Calculated properties

r2SCAN + T-matrix and Boltzmann transport predicts that a silver-for-gallium substitution in indium gallium zinc oxide (ZnInGaO4) (space group #160) (ordered model, q = 0, defect density 1e20 cm⁻³, orientational average) (remark: this method missed its lab check; the real, disordered material conducts heat much less well; probably a little high, from the phonon mesh) has a reduction of the lattice thermal conductivity at 300 K of 21 % and an added thermal resistivity at 300 K of 11 m K/kW.